Computed values

According to r²SCAN, Ca2Pd12Si7 (P-3, no. 147) has an enthalpy of formation of -0.76 eV per atom.
At the r2SCAN+rVV10 level, Ca10Bi3Sb3 (P-62m, no. 189) shows an enthalpy of formation of -1.11 eV per atom.
At the r2SCAN+rVV10 level, Tl4Ce3PuSe8 (R-3m, no. 166) shows an enthalpy of formation of -1.52 eV per atom.
According to r2SCAN+rVV10, Cs4Pa3PuS12 (Im-3m, no. 229) has an enthalpy of formation of -1.75 eV per atom.
According to r2SCAN+rVV10, C32H30Ag2N4O8 (P-1, no. 2) has an enthalpy of formation of -0.24 eV per atom.
According to r2SCAN+rVV10, C16H17ClO6 (C2, no. 5) has an enthalpy of formation of -0.34 eV per atom.
At the r²SCAN level, Hf3RhSi3 (Cmcm, no. 63) shows an enthalpy of formation of -0.97 eV per atom.
At the r²SCAN level, Y4Pt3Ga16 (P4/mmm) shows an enthalpy of formation of -0.67 eV per atom.
According to r2SCAN+rVV10, BaAg2SiSe2S2 (C2, no. 5) has an enthalpy of formation of -0.99 eV per atom.
According to r2SCAN+rVV10, KNa2GaI4 (P2/m, no. 10) has an enthalpy of formation of -1.21 eV per atom.
At the r²SCAN level, CuGaAl (P4/nmm, no. 129) shows an enthalpy of formation of -0.15 eV per atom.
At the r²SCAN level, ScNbIr2Bi2 (Pmn21) shows an enthalpy of formation of -0.59 eV per atom.
At the r2SCAN+U level, Pu3O8 (Cmc21) shows an enthalpy of formation of -2.77 eV per atom.
At the r2SCAN+rVV10 level, BiCdInBr6 (P-31c) shows an enthalpy of formation of -0.85 eV per atom.
According to r2SCAN+rVV10, Rb3K3CdBr8 (R-3m) has an enthalpy of formation of -1.78 eV per atom.
According to r²SCAN, LaPt4B (P6/mmm, no. 191) has an enthalpy of formation of -0.89 eV per atom.
At the r2SCAN+rVV10 level, C12H4O2S5 (P-1, no. 2) shows an enthalpy of formation of 0.05 eV per atom.
According to r2SCAN+U+rVV10, Cs2VI5Cl (Cm, no. 8) has an enthalpy of formation of -1.17 eV per atom.
At the r2SCAN+U+rVV10 level, Tl2AgMnCl6 (I4/m, no. 87) shows an enthalpy of formation of -1.15 eV per atom.
According to r²SCAN, Sr2AgAu2 (P4/mbm, no. 127) has an enthalpy of formation of -0.63 eV per atom.
At the r²SCAN level, Mg4PdIn3 (P4/mmm, no. 123) shows an enthalpy of formation of -0.29 eV per atom.
According to r²SCAN, Sr2Fe4CP3 (Amm2, no. 38) has an enthalpy of formation of -0.55 eV per atom.
At the r2SCAN+rVV10 level, In2SnBi (P4mm, no. 99) shows an enthalpy of formation of 0.10 eV per atom.
At the r²SCAN level, NbPd9Sb2 (P4/mmm) shows an enthalpy of formation of -0.38 eV per atom.